Calculated properties

With HSE, we obtain for an O vacancy near the interface of amorphous HfO2 on amorphous InGa3Zn2O8 (0.1 Å into the amorphous HfO2 from interface 2, at a site bonded to 2 Hf + 1 In + 1 Zn) (remark: one site in one model; shallow levels aren't counted; the defect moves or rebonds away from this site; a lower structure may be missing) a q for E_VBM ≤ E_F ≤ E_CBM in a-InGa3Zn2O8 of 2 e.
Calculations on near-interface Sn_Ga in an a-Al2O3/a-InGa3Zn2O8 stack (depth in a-InGa3Zn2O8 = 2.2 Å, relative to interface 1) with TASK (remark: one site in one model; shallow levels aren't counted) yield a q for E_VBM ≤ E_F ≤ E_CBM in a-InGa3Zn2O8 of 1 e.